First-principles data

Task: estimate the r²SCAN result for the (22-1) surface of YWN3 [C2/c] (remark: perhaps lowered by a distortion).
Answer: E_surf 1.31 J/m^2

Task: estimate the HSE06 result for half-Heusler GaPtTa.
Answer: calculated lowest direct bandgap 1.65 eV and calculated band gap in the presence of spin-orbit coupling 1.48 eV

Task: estimate the r²SCAN result for Be3Ac4O9 [Aem2].
Answer: energy relative to competing phases 29 meV/atom

Task: estimate the HSE06 result for GaNiTa [Cmcm].
Answer: calculated band gap E_g 0.00 eV

Task: estimate the the study of a defect (r2SCAN+rVV10, against HSE06's band edges) result for the point defect Si_Sb in ordered Ga0.5Al0.5Sb [P-4m2].
Answer: formation energy of the defect with the Fermi level at mid-gap, under growth conditions that favour it 0.32 eV

Task: estimate the r²SCAN result for AlMnTi [P4_122].
Answer: shear modulus G 87 GPa and elastic modulus 202 GPa

Q: What does DD-RSH-CAM, as a correction to r2SCAN+rVV10 give for the (010) surface of ScClF2 [Cmcm]?
A: The ionisation energy (DD-RSH-CAM) is 10.61 eV and the electron affinity χ calculated with DD-RSH-CAM is 2.54 eV.

Q: What does r2SCAN+U give for Sc2V2O7 [Fd-3m]?
A: The enthalpy of formation is -3.09 eV per atom.

Q: What does r²SCAN give for La2Ni3 [R-3m]?
A: The enthalpy of formation is -0.20 eV per atom.

Task: estimate the r2SCAN+rVV10 result for MoV2HfO10 [Pc].
Answer: atomic volume 16.0 Å3/atom

Q: What does optB88-vdW give for CaAl2Te4 [R-3m]?
A: The magnetization M is 0.00 μ_B/atom.

Task: estimate the the study of adsorption in HSE06+D4 (starting from r2SCAN's structures) result for a Ga2Ho(10-11) slab [P6/mmm].
Answer: E_ads(H) from HSE06+D4 -0.59 eV

Task: estimate the r²SCAN result for a ScSiSb(110) slab [P4/nmm].
Answer: E_surf 0.80 J/m^2

Q: What does r²SCAN give for WCoBaNaO6 [F-43m] (non-spin-polarized)?
A: The density is 7.19 g cm⁻³ and the atomization energy per atom is 5.48 eV per atom.

Q: What does r²SCAN give for UBe4N4 [P4/nbm]?
A: The density is 6.78 g cm⁻³, the energy relative to competing phases is 124 meV/atom and the atomization energy per atom is 5.62 eV per atom.

Task: estimate the r2SCAN+rVV10 result for VLi2S2 [P-3m1].
Answer: maximum local magnetic moment 2.42 μB, saturation magnetization 0.00 T and E(lowest non-FM order) − E(FM) -38 meV per magnetic atom